Calculated properties

PBEsol ΔSCF on r2SCAN+rVV10 geometries run on bare α-Al2O3(0001), Br atom (bonded to Ti) of intact adsorbed TiBr4, coverage 0.73 per nm² (remark: not checked against measurements; partly dissociated, with a bond stretched by over 18%) finished: Br 3d5/2 binding energy shift relative to Br bonded to Ti in gas-phase TiBr4 = -2.36 eV
PBEsol ΔSCF on r2SCAN+rVV10 geometries run on hydroxyl-covered anatase TiO2(001) with a terminal OH density of 4.7 × 10¹⁴ cm⁻², Br atom (in Br2HOTi; bonded to Ti; one of 2 alike) of the adsorbed product of the step O-TiBr3* + H2O → O-TiBr2(OH)* + HBr (earlier: TiBr4 binds at O-H and loses Br as HBr), surface concentration Γ = 0.78 nm⁻² (remark: not checked against measurements; the real surface's full reconstruction is left out; the product may have lower forms) finished: Br 3d5/2 binding energy shift relative to Br bonded to Ti in gas-phase TiBr4 = -1.78 eV
HSE06 ΔSCF on r2SCAN+rVV10 geometries run on amorphous HfO2 with 6.7 F per nm², Br atom (bonded to H, and to Hf of the surface; donating an H bond to F) of intact adsorbed HBr, coverage 0.84 per nm² (remark: not checked against measurements; one small patch, and a learned potential made the glass; the surface is metastable, as it has a lower form; at best metastable, as a reacted form is lower; a bond of the surface opens) finished: Br 3d5/2 binding energy shift relative to Br bonded to H in gas-phase HBr = -1.54 eV
r2SCAN ΔSCF on r2SCAN+rVV10 geometries run on O-precovered Ru(0001) (0.25 ML, hcp sites, 2×2), Br atom (bonded to Ti, and to 2 Ru of the surface; Br-Ti 2.86 Å, Br-surface Ru 2.61 to 2.62 Å) of intact adsorbed TiBr4, surface concentration Γ = 0.99 nm⁻² (remark: not checked against measurements; partly dissociated, with a bond stretched by over 18%; at best metastable, as a reacted form is lower; a bond of the surface opens) finished: Br 3d5/2 binding energy shift relative to Br bonded to Ti in gas-phase TiBr4 (work function of the adsorbate-free surface added) = -1.88 eV, Br 3d5/2 BE shift, initial-state part (adsorbate-free surface WF added, reference: Br bonded to Ti in gas-phase TiBr4) = 0.68 eV, Br 3d5/2 BE shift due to final-state effects, referenced to Br bound to Ti in TiBr4 vapor (WF of the adsorbate-free surface added to the BE) = -2.56 eV